{"compound": "vacancy of Mo beside O on Se's site in free-standing monolayer 2H-MoSe2", "method": "hybrid DFT (HSE06)", "remark": "not checked against measurements", "binding energy (positive if they attract) (between neutral defects) [eV]": 0.34}
{"compound": "aluminum atom replacing molybdenum next to a missing sulfur atom in a free-standing 2H-MoS2 monolayer", "method": "r²SCAN+rVV10", "remark": "not checked against measurements", "binding energy (positive if they attract) (between neutral defects) [eV]": 1.44}
{"compound": "substitutional Ru on the W site with an adjacent H adatom in freestanding single-layer 2H-WS2", "method": "r²SCAN+rVV10", "remark": "not checked against measurements", "binding energy (positive if they attract) (between neutral defects) [eV]": 1.68}
{"compound": "Ni substituting for Pt next to a Se vacancy in free-standing monolayer 1T-PtSe2", "method": "r²SCAN+rVV10", "remark": "depends on the cell's size; not checked against measurements", "binding energy (positive if they attract) (between neutral defects) [eV]": 0.28}
{"compound": "pair of neighbouring C_Se substitutional defects in the same plane of a free-standing 2H-WSe2 monolayer", "method": "r²SCAN+rVV10", "remark": "not checked against measurements", "binding energy (positive if they attract) (between neutral defects) [eV]": 0.03}